Computed values

## the reaction MoO(OH)Br2* + H* → MoOBr2* + H2O* on Mo(321)
harmonic transition-state theory on optB88-vdW//rev-vdW-DF2 results
remark: the same calculation in rev-vdW-DF2 missed its lab check on barriers; only an estimate, as no saddle converged; further bonds break past the saddle
log10 of the forward rate constant in s⁻¹ (200 °C, per site at unit coverages): -0.4
log10 of the forward rate constant in s⁻¹ (300 °C, per site at unit coverages): 2.2
log10 of the forward rate constant in s⁻¹ (400 °C, per site at unit coverages): 4.0

## the reaction C6H6* → cyclo[CCHCHCHCHCH]* + H* on N/Ti-terminated TiN(100)
harmonic transition-state theory on RPBE//rev-vdW-DF2 results
remark: the reactant is unbound in this method, so this means little
log10 of the forward rate constant in s⁻¹ (200 °C): -0.1
log10 of the forward rate constant in s⁻¹ (300 °C): 2.1
log10 of the forward rate constant in s⁻¹ (400 °C): 3.6

## reaction Mo((CH3)3CN)(N(CH3)2)* → Mo(N(CH3)2)* + (CH3)3CN* on Si-terminated tetragonal MoSi2(112)
harmonic transition-state theory on r²SCAN+rVV10//rev-vdW-DF2 results
remark: the same calculation in rev-vdW-DF2 missed its lab check on barriers; an earlier saddle may be higher; the saddle is mainly another motion than the bond's breaking
log10 of the forward rate constant in s⁻¹ (200 °C): -2.8
log10 of the forward rate constant in s⁻¹ (300 °C): -0.2
log10 of the forward rate constant in s⁻¹ (400 °C): 1.7
log10 of the backward rate constant in s⁻¹ (300 °C, per site at unit coverages): 1.4

## the reaction CHC* → CH* + C* on Ru(10-11)
harmonic transition-state theory on optB88-vdW//rev-vdW-DF2 results
remark: the same calculation in rev-vdW-DF2 missed its lab check on barriers
log10 of the forward rate constant in s⁻¹ (200 °C): 7.0
log10 of the forward rate constant in s⁻¹ (300 °C): 8.0
log10 of the forward rate constant in s⁻¹ (400 °C): 8.8
log10 of the backward rate constant in s⁻¹ (300 °C, per site at unit coverages): -0.6

## RhCl(PF3)2* → Rh(PF3)2* + Cl* on Rh(111) precovered with 6.4 Cl/nm², 1.57 nm² cell
harmonic transition-state theory on optB88-vdW//rev-vdW-DF2 results
remark: the same calculation in rev-vdW-DF2 missed its lab check on clean surfaces' barriers; may be too fast, as any rise to the separated fragments isn't counted
log10 of the forward rate constant in s⁻¹ (200 °C): 8.2
log10 of the forward rate constant in s⁻¹ (300 °C): 9.1
log10 of the forward rate constant in s⁻¹ (400 °C): 9.7

## CH3CH2OH* → CH3CH2O* + H* on Ir(111)
harmonic transition-state theory on RPBE//rev-vdW-DF2 results
log10 of the forward rate constant in s⁻¹ (200 °C): 6.6
log10 of the forward rate constant in s⁻¹ (300 °C): 7.6
log10 of the forward rate constant in s⁻¹ (400 °C): 8.4
log10 of the backward rate constant in s⁻¹ (300 °C, per site at unit coverages): 9.6
log10 of the reaction probability per collision from the gas (300 °C): -9.7

## the reaction NH* → H* + N* on Si-terminated C49-TiSi2(021) (axes a < c < b)
harmonic transition-state theory on rev-vdW-DF2 results
remark: this method missed its lab check on barriers
log10 of the forward rate constant in s⁻¹ (200 °C): 0.6
log10 of the forward rate constant in s⁻¹ (300 °C): 2.8
log10 of the forward rate constant in s⁻¹ (400 °C): 4.3
log10 of the backward rate constant in s⁻¹ (300 °C, per site at unit coverages): 1.1

## surface reaction Ni(CO)4_ads → Ni(CO)3_ads + CO_ads at the Ni/Si-terminated (111) surface of NiSi
harmonic transition-state theory on r²SCAN+rVV10//rev-vdW-DF2 results
remark: the same calculation in rev-vdW-DF2 missed its lab check on barriers
log10 of the forward rate constant in s⁻¹ (200 °C): 10.8
log10 of the forward rate constant in s⁻¹ (300 °C): 11.2
log10 of the forward rate constant in s⁻¹ (400 °C): 11.5
log10 of the backward rate constant in s⁻¹ (300 °C, per site at unit coverages): 4.8
log10 of the reaction probability per collision from the gas (300 °C): 0.0